{"formula": "Na2NiO2", "sg": "Cmc21", "xc": "r²SCAN+U", "volumetric mass density [g/cm^3]": 3.91, "energy above the convex hull of competing phases [meV per atom]": -17}
{"formula": "AlSc2H2", "sg": "I4/mmm", "xc": "r2SCAN", "volumetric mass density [g/cm^3]": 2.98, "energy above the convex hull of competing phases [meV per atom]": -4, "cohesive energy (E_coh) [eV per atom]": 3.91, "total DOS at the Fermi energy [per eV per atom]": 0.28}
{"formula": "fcc scandium", "xc": "r²SCAN+rVV10", "volumetric mass density [g/cm^3]": 2.95, "cohesive energy (E_coh) [eV per atom]": 4.14, "total DOS at the Fermi energy [per eV per atom]": 0.964, "observed": "Sc (hcp, P63/mmc): cohesive energy 3.9 eV per atom; Sc (α, P63/mmc): density 2.99 g/cm³ (293 K)"}
{"formula": "AlAu4Cu5", "sg": "P-1", "xc": "r2SCAN", "volumetric mass density [g/cm^3]": 13.22, "energy above the convex hull of competing phases [meV per atom]": 10, "cohesive energy (E_coh) [eV per atom]": 3.80, "total DOS at the Fermi energy [per eV per atom]": 0.29}
{"formula": "Zr3N", "sg": "R-3c", "xc": "r²SCAN-L", "volumetric mass density [g/cm^3]": 6.55, "total DOS at the Fermi energy [per eV per atom]": 0.84}
{"formula": "HgAu2Sr2", "sg": "P4/mbm", "xc": "r²SCAN+rVV10", "volumetric mass density [g/cm^3]": 9.36, "energy above the convex hull of competing phases [meV per atom]": 16, "cohesive energy (E_coh) [eV per atom]": 3.15, "total DOS at the Fermi energy [per eV per atom]": 0.57}
{"formula": "Mo2OsB2", "sg": "Pnnm", "xc": "r2SCAN", "volumetric mass density [g/cm^3]": 12.09, "energy above the convex hull of competing phases [meV per atom]": 50, "cohesive energy (E_coh) [eV per atom]": 6.72, "total DOS at the Fermi energy [per eV per atom]": 0.56}
{"formula": "RuMnP", "sg": "Pnma", "xc": "r2SCAN", "volumetric mass density [g/cm^3]": 7.67, "energy above the convex hull of competing phases [meV per atom]": -162, "cohesive energy (E_coh) [eV per atom]": 4.98, "total DOS at the Fermi energy [per eV per atom]": 0.05}
{"formula": "Ga2Ca3P4", "sg": "C2/c", "xc": "r²SCAN+rVV10", "volumetric mass density [g/cm^3]": 3.22, "energy above the convex hull of competing phases [meV per atom]": 0, "cohesive energy (E_coh) [eV per atom]": 4.05, "observed": "density 3.174 g/cm³ (monoclinic, single crystal, 200 K, X-ray density)"}
{"formula": "RuAl6Lu17O36", "sg": "P1", "xc": "r2SCAN", "volumetric mass density [g/cm^3]": 8.57, "energy above the convex hull of competing phases [meV per atom]": 67, "cohesive energy (E_coh) [eV per atom]": 6.95}
{"formula": "BaCdAsF", "sg": "P4/nmm", "xc": "r²SCAN+rVV10", "volumetric mass density [g/cm^3]": 6.21, "energy above the convex hull of competing phases [meV per atom]": -31, "cohesive energy (E_coh) [eV per atom]": 3.99}
{"formula": "GaCaBaF7", "sg": "P2/c", "xc": "r2SCAN", "volumetric mass density [g/cm^3]": 4.54, "energy above the convex hull of competing phases [meV per atom]": -3, "cohesive energy (E_coh) [eV per atom]": 5.06}
{"formula": "NaCu7P8N16", "sg": "I-4", "xc": "B3LYP", "volumetric mass density [g/cm^3]": 4.86, "energy above the convex hull of competing phases [meV per atom]": 51}
{"formula": "ThSiTe", "sg": "I4/mmm", "xc": "r2SCAN", "volumetric mass density [g/cm^3]": 7.97, "energy above the convex hull of competing phases [meV per atom]": 32, "cohesive energy (E_coh) [eV per atom]": 5.30, "total DOS at the Fermi energy [per eV per atom]": 0.20, "observed": "ThSiTe (tetragonal, P4/nmm): density 7.97 g/cm³ (powder, directly measured)"}
{"formula": "Ta36B24F", "sg": "P4/m", "case": "spin polarization neglected", "xc": "r2SCAN", "volumetric mass density [g/cm^3]": 14.76, "cohesive energy (E_coh) [eV per atom]": 7.85, "total DOS at the Fermi energy [per eV per atom]": 0.261}
{"formula": "BiTi", "sg": "P4/nmm", "xc": "rev-vdW-DF2", "volumetric mass density [g/cm^3]": 8.79, "energy above the convex hull of competing phases [meV per atom]": 24, "total DOS at the Fermi energy [per eV per atom]": 0.74}